Calculated properties

According to DFT-PBEsol, Ni4CoSn (C2/m, No. 12) has a D_calc of 9.686 g/cc, a mean nearest-neighbour (NN) spacing of 2.449 Å, a cell length a of 7.946 Å, a b-axis lattice constant of 3.616 Å, a unit cell dimension c of 5.164 Å and an angle β between the conventional lattice vectors a and c of 107.6 °.

According to hybrid DFT (HSE06), Au5Al (P4/mmm, No. 123) has a calculated band gap of 0.00 eV.